DFT results

crystal & symmetry & system & method & remark & result \\
\hline
H-terminated Si(100)-(2×1) (one H per dimer atom) & - & band of the bend of SiH bonded to three Si (2 modes per cell) at the reacting site after the step Si-H* + MoO2Cl2 → Si-MoO2Cl* + HCl, cell area 1.2 nm² & DFT (PBEsol) & not checked against measurements; another conformer than in r2SCAN+rVV10; the product may have lower forms & integrated IR absorption intensity per cell, polarised along the surface normal 0.2 km/mol \\
divanadium nitride (V2N) & P-31m & Rh diffusion via vacancies, V-site substitutional–vacancy pair, vacancy also on the V site & PBEsol on r2SCAN geometries & not checked against measurements; activation energies built on it missed their lab check & Em in the (001) plane 2.83 eV; upper bound on the 3D migration barrier 2.91 eV; E_saddle,max (solute hops) − E_min (solute–vacancy pair) 2.03 eV \\
Co on the Cu sublattice at the coincidence-matched interface of Al-terminated θ-CuAl2(001) and bilayer graphene & - & one solute per 1.08 nm² of interface, 3:20 surface-cell match, rotation angle 15°, graphene under 3.5% and -0.4% in-plane strain & r2SCAN+rVV10 & not checked against measurements; an idealized interface, with no sites tried inside the graphene & substitutional-solute segregation energy to the CuAl2 fracture surface from bulk CuAl2 (negative for favorable segregation) -0.12 eV \\
In-Ga-Zn oxide (amorphous, 4:1:1 metal atomic ratio) & - & In atom (bonded to 4 O; to 6 O without the defect; 2.56 Å from the defect) at an O vacancy (charge +2; the missing O was bonded to 3 In and 1 Ga; nearest metals Ga at 2.3 Å, In at 2.6 Å, In at 2.6 Å, In at 2.6 Å and Zn at 2.7 Å) & r2SCAN meta-GGA & such values missed their lab check, which had only other elements; a learned potential made the glass & ¹¹⁵In NQCC (C_Q) 210 MHz; electric field gradient asymmetry parameter 0.83 \\
single interstitial Pd atom in a-W4N & - & inserted into the largest voids, then relaxed, average over sites & RPBE on r2SCAN geometries & the same calculation in r2SCAN missed its lab check; a learned potential made the glass; some hops end in hardly any well; single hops understate the barrier to diffusion & Em of the easiest single hop 1.83 eV \\
regular O atom (as a self-trapping site) near the interface of amorphous HfO2 on amorphous SiO2 & - & 0.6 Å into the amorphous HfO2 from interface 2, at a site bonded to 1 Hf + 1 Si, Fermi level at the VBM of amorphous HfO2 & HISS & one site in one model; not checked against measurements & ΔEf for charge +1 relative to the neutral site as built -0.66 eV; ΔEf for charge 0 relative to the neutral site as built 0.00 eV \\
amorphous ternary oxide containing indium and zinc in a mole ratio of 1 to 5 & - & In atom (bonded to 6 O; 2.76 Å from the defect) at interstitial H (charge +1; as a hydroxyl; nearest metals Zn at 2.2 Å, Zn at 2.4 Å, Zn at 2.6 Å, Zn at 2.7 Å and In at 2.8 Å) & r2SCAN meta-GGA & such values missed their lab check, which had only other elements; a learned potential made the glass & ¹¹⁵In NQCC (C_Q) -95 MHz; electric field gradient asymmetry parameter 0.47 \\
In-Ga-Zn oxide (amorphous, 1:4:1 metal atomic ratio) & - & H atom (neighbours Ga at 1.76 Å (which has 3 O), Ga at 1.77 Å (3 O); nearest O at 2.67 and 2.69 Å) at an O vacancy holding one H (charge +1; as H on metal; the missing O was bonded to 3 Ga; nearest metals Ga at 1.8 Å, Ga at 2.0 Å, Ga at 2.5 Å, Ga at 3.4 Å and In at 3.6 Å) & HSE06 on r2SCAN geometries & such values missed their lab check, which had only other elements; a learned potential made the glass & nuclear quadrupole coupling constant C_Q of ²H 0.060 MHz; electric field gradient asymmetry parameter 0.41 \\
beta-trisilicon tetranitride & P6_3/m & vacancy–Hf complex (V_N–Hf_Si), charge-state-specific ground-state geometry & HSE06 hybrid DFT & not checked against measurements & relaxation volume of the defect with charge 0 6.5 Å³ \\
In-Ga-Zn oxide (amorphous, 5:1:3 metal atomic ratio) & - & Ga atom (neighbours O at 1.89, 1.91, 1.98 and 2.11 Å; H at 1.61 Å; nearest metal In at 2.99 Å; 1.61 Å from the defect) at an O vacancy with one H 3.8 Å away (charge -1; as H on metal; the missing O was bonded to 1 Ga and 2 Zn; the metals nearest to the vacant site are In at 1.6 Å, In at 1.8 Å, Zn at 1.9 Å, Zn at 3.5 Å and In at 3.6 Å) & LAK on r2SCAN geometries & such values missed their lab check; a learned potential made the glass; it may ionize in a larger cell; metals trap two of the electrons, and in HSE06 such forms are almost never as stable as charge +1 & gallium-71 quadrupolar coupling C_Q 10.6 MHz; electric field gradient asymmetry parameter 0.83 \\
second transition state in the aqueous oxidation of the Si-Si bond of SiH3-SiH3 (a cluster model of silicon) by H2O2 & - & 4 further explicit waters, etchant at 1 mol/L, multistep oxidation; at this point: Si-O forms, Si-Si breaks, O-O breaks and H transfer & B3LYP-D4/C-PCM & - & Si–Si distance to the leaving group 2.442 angstrom; magnitude of the imaginary frequency ν‡ 533 1/cm; interatomic distance r(Si-O) for the developing bond 2.569 angstrom; forming bond–leaving group bond angle 42 ° \\
gallium mononitride (GaN) & - & Mn–Al complex (Mn_Ga–Al_Ga), charge 0, spin 2, about Cs symmetry, nucleus: Ga with 4 N at 1.92 to 1.95 Å, 3.22 Å from the atom with the most spin, mean of 2 alike & r2SCAN on HSE06 geometries & - & ⁶⁹Ga nuclear quadrupole coupling eQV_zz/h 3.00 MHz; Voronoi spin population of the atom 0.013 electrons \\
monoclinic diarsenic tritelluride & - & substitutional vanadium on the As site, Wyckoff 4i, first shell of 6 Te, mean neighbour distance 2.87 Å, at the chemical-potential limit most favourable to the defect (V: -1.64 eV, As: 0 eV, zero = pure element) & r2SCAN+rVV10 with HSE06 band edges & the defect may not keep this charge in a larger cell; not checked against measurements & formation energy at the VBM for charge state +1 0.40 eV \\
the aqueous equilibrium [Ga(H2O)6]³⁺ + C4H13N3 ⇌ [Ga(C4H13N3)(H2O)3]³⁺ + 3 H2O & - & ligand, in any protonation state: diethylenetriamine & ωB97M-V/SMD//B3LYP-D4 with 12 explicit outer waters & this method missed its lab check; the method's mean absolute error on like measurements is 2.5 log units & log10 of the association constant at 25 °C 16.0; standard reaction free energy ΔG° at 25 °C -91.4 kJ mol⁻¹ \\
In-Ga-Zn oxide (amorphous, 10:1:1 metal atomic ratio) & - & O atom (bonded to 2 In and 1 Ga; 3.06 Å from the defect) at an O vacancy holding two H (charge 0; as two H on metals; the missing O was bonded to 3 In and 1 Ga; nearest metals Ga at 1.8 Å, In at 2.3 Å, In at 2.4 Å, In at 2.5 Å and In at 3.6 Å) & r2SCAN meta-GGA & such values missed their lab check; a learned potential made the glass; includes a lasting rearrangement of the glass & oxygen-17 quadrupolar coupling C_Q 4.59 MHz; electric field gradient asymmetry parameter 0.20 \\
α-cristobalite SiO2(101) with 4.9 single silanols per nm² & - & etch step (*NH)SiF3 + HF(g) + H2O(g) → *NH2 + H2O(g) + SiF4(g) (HF breaking the last Si-N back bond, with H2O as the proton's relay), 1.63 nm² cell & rev-vdW-DF2//r2SCAN+rVV10 & r2SCAN+rVV10 missed its lab check on barriers; a lower path may exist; the reference surface relaxed to a lower form & ETS (relative to separated reactants) -0.35 eV \\